DFT results

Formula & System & Functional & Remark & C 1s core-level binding energy (CLBE, Fermi-level reference, aligned to one measured peak) [eV] \\
\hline
bare (111)-oriented copper surface & C atom (in C5H5Mg; bonded to H, 2 C and Mg; one of 5 alike) of reacted MgCp2 (split into C5H5Mg (on Cu) and C5H5 (on Cu)), coverage 1.14 per nm² & r²SCAN ΔSCF on r²SCAN+rVV10 geometries & its lab check passed, but had no case like this; other products may be lower; a charge-transfer final state, so the main line may lie higher & 284.55 \\